First-principles data

Q: What does r2SCAN-D4//ωB97X-D3(BJ) give for the exchange reaction HfF4(g) + Si2H6(g) → HfHF3(g) + SiH3SiH2F(g) (remark: not checked against measurements)?
A: The reaction enthalpy at 298 K is 104.7 kJ/mol.

Q: What does CCSD(T)//ωB97X-D3(BJ) give for the gas-phase proton-transfer reaction TiF4 + HCl → TiClF3 + HF (remark: the same calculation in ωB97M-V missed its lab check on transition metals' reaction enthalpies)?
A: The reaction enthalpy at 298 K is 23.6 kJ/mol.

Q: What does r2SCAN-D4//PBE0-D3(BJ) give for the gas-phase reaction Mg(NEtMe)2 → MgH(NEtMe) + MeN=CHMe (remark: not checked against measurements)?
A: The reaction enthalpy at 298 K is 126.0 kJ/mol.

Task: estimate the ωB97M-V//PBE0-D3(BJ) result for the gas-phase reaction In(OtBu)3 + NH3 → In(NH2)(OtBu)2 + tBuOH (remark: not checked against measurements).
Answer: reaction enthalpy at 298 K 26.8 kJ/mol, Gibbs energy of reaction at 298 K and 1 bar 11 kJ/mol, Gibbs energy of reaction at 500 K and 1 bar -2 kJ/mol and Gibbs energy of reaction at 700 K and 1 bar -17 kJ/mol

Task: estimate the ωB97M-V//ωB97X-D3(BJ) result for the gas-phase proton-transfer reaction SnCl4 + N2H4 → Sn(NH2NH)Cl3 + HCl.
Answer: reaction enthalpy at 298 K 63.2 kJ/mol, Gibbs energy of reaction at 100 °C and 1 bar 61.1 kJ/mol, Gibbs energy of reaction at 200 °C and 1 bar 60.6 kJ/mol, Gibbs energy of reaction at 300 °C and 1 bar 59.9 kJ/mol and Gibbs energy of reaction at 400 °C and 1 bar 59.1 kJ/mol

Task: estimate the optB88-vdW//PBE0-D3(BJ) result for the gas-phase reaction AlF2I → AlFI + F (remark: not checked against measurements).
Answer: reaction enthalpy at 298 K 630.6 kJ/mol

Q: What does r2SCAN-D4//ωB97X-D3(BJ) give for vapor-phase SiCl2 insertion into a bond of GaF3 producing Ga(SiCl2F)F2?
A: The reaction enthalpy at 298 K is -246.9 kJ/mol.

Q: What does ωB97M-V//ωB97X-D3(BJ) give for the silyl-transfer reaction GaF3 + SiH2Cl2 → Ga(SiHCl2)F2 + HF in the gas phase (remark: not checked against measurements)?
A: The reaction enthalpy at 298 K is 46.1 kJ/mol, the Gibbs energy of reaction at 100 °C and 1 bar is 48.4 kJ/mol, the Gibbs energy of reaction at 200 °C and 1 bar is 49.8 kJ/mol, the Gibbs energy of reaction at 300 °C and 1 bar is 51.1 kJ/mol and the Gibbs energy of reaction at 400 °C and 1 bar is 52.5 kJ/mol.